C3H4O2Se [P21] was studied in r2SCAN+D4, where its net magnetic moment equals 0.0 μB per atom.

Within r2SCAN+U, AgNiF4 [I-4m2] is found to have a net magnetic moment of 0.0 μB per atom.

Within LAK, LiBeP [P63mc] is found to have a net magnetic moment of 0.0 μB per atom.

AlO(OH)·H2O [P1] was studied in r2SCAN+rVV10, where its net magnetic moment equals 0.0 μB per atom.

Within r2SCAN+rVV10, WSBr4 [I4] is found to have a net magnetic moment of 0.0 μB per atom.

Within r2SCAN, Ra2AuP [R-3m] is found to have a net magnetic moment of 0.0 μB per atom.

Within r2SCAN, Ti4Nb13 [I4/m] is found to have a net magnetic moment of 0.0 μB per atom.

Within r2SCAN, CsKBe2O3 [C2/m] is found to have a net magnetic moment of 0.0 μB per atom.

Within r2SCAN, Y3CI3 [C2/m] is found to have a net magnetic moment of 0.1 μB per atom.

Ba5Pb3O [I4/mcm] was studied in PBE, where its net magnetic moment equals 0.1 μB per atom.

YbAu2In [Fm-3m] was studied in PBE, where its net magnetic moment equals 0.0 μB per atom.

Within r2SCAN, Fe8CoGa [P4/m] is found to have a net magnetic moment of 2.3 μB per atom.